{"compound": "intermetallic Y2PdCu4Ga3", "space_group": "P-4m2", "method": "r2SCAN meta-GGA", "real part of the dielectric constant at a wavelength of 633 nm": -11, "imaginary part of the dielectric function at 633 nm": 8.3}
{"compound": "chromium molybdenum oxide (CrMoO4)", "space_group": "Cmmm", "method": "r²SCAN+U", "average QTAIM charge of Cr [e]": 1.94, "average QTAIM charge of Mo [e]": 2.68, "average QTAIM charge of O [e]": -1.16}
{"compound": "lanthanum nickel phosphide (LaNi8P5)", "space_group": "Pmmn", "method": "r2SCAN meta-GGA", "principal EFG component Vzz at the La site [×10²¹ V/m²]": -5.77, "electric field gradient asymmetry η at the lanthanum nucleus": 0.09, "La NQCC (absolute value) [MHz]": 28.8, "highest pure quadrupole resonance frequency of lanthanum [MHz]": 6.16}
{"compound": "scandium chromium carbide (Sc2Cr2C3)", "space_group": "C2/m", "method": "r2SCAN meta-GGA", "principal EFG component Vzz at the Sc site [×10²¹ V/m²]": -3.74, "electric field gradient asymmetry η at the scandium nucleus": 0.52, "Sc NQCC (absolute value) [MHz]": 19.9, "highest pure quadrupole resonance frequency of scandium [MHz]": 4.14, "principal EFG component Vzz at the Cr site [×10²¹ V/m²]": -3.76, "electric field gradient asymmetry η at the chromium nucleus": 0.46}
{"compound": "Hf4AlC2Bi", "space_group": "P-6m2", "method": "r2SCAN meta-GGA", "N(EF) including spin-orbit coupling [per eV per atom]": 0.27}
{"compound": "intermetallic Sc2MgSn2", "space_group": "P4/mbm", "method": "r2SCAN meta-GGA", "formation enthalpy [eV per atom]": -0.55}
{"compound": "V10Si6C", "space_group": "P-31m", "method": "r2SCAN meta-GGA", "average volume of vanadium atoms by Bader partitioning [Å^3]": 10.0, "average volume of silicon atoms by Bader partitioning [Å^3]": 16.4, "average volume of carbon atoms by Bader partitioning [Å^3]": 10.8}
{"compound": "La12Ni6Si", "space_group": "Im-3", "method": "r2SCAN meta-GGA", "real part of the dielectric constant at a wavelength of 633 nm": -4.5, "imaginary part of the dielectric function at 633 nm": 17}